Computed values

Calculations on BeAl2O4 (Fd-3m) (temperature: 300, grain: 20) with r²SCAN yield a maximum directional lattice thermal conductivity at room temperature from the Boltzmann transport equation with r2SCAN of 34.95 W/m-K, an average LTC at room temperature excluding isotope scattering, from r2SCAN Boltzmann transport calculations of 35.14 W/m-K, a four-phonon contribution to the total scattering rate of heat-carrying phonons at room temperature (BTE, r2SCAN) of 4.0 %, a Λ50 at room temperature (phonon BTE, r2SCAN) of 48.2 nm, a κL along a at room temperature (BTE, r2SCAN) of 34.95 W/m-K and a r2SCAN lattice thermal conductivity κL in the b direction at room temperature from the phonon Boltzmann equation of 34.95 W/m-K. As measured, BeAl2O4 (olivine, Pnma) has a thermal conductivity of 0.23 W/(cm K), or 23 W/(m K) (single crystal).

Calculations on NaBi4Mg2O4F9 (Cmc21, #36) with a calculation of effective masses (r²SCAN on HSE06's structure, without spin-orbit coupling) (remark: or more) yield a highest hole effective mass in any crystal direction of 50 mₑ.